At the r2SCAN+rVV10 level, the reaction Si-O + HBr → Si-Br + H-O of one molecule with one Si-O bond in amorphous SiO2 of ordinary density, built by bond switching (lowest found in a search over such bonds) (remark: barely checked against measurements; the glass is a bond-switching model; probably about 0.2 eV too low, to judge by coupled cluster on molecules; the attacked bond doesn't fully break) shows a transition-state energy (relative to the free gas and the empty glass) of 0.58 eV.
According to RPBE, O on N's site next to O on N's site in h-BN (space group P63/mmc) (at the measured lattice, charge -1, C1 symmetry) has a mean distance from O to 2 B neighbours (for the defect's O with the shorter distance to its nearest B) of 1.386 Å and a mean distance from O to 2 B neighbours (for the defect's O with the longer distance to its nearest B) of 1.423 Å.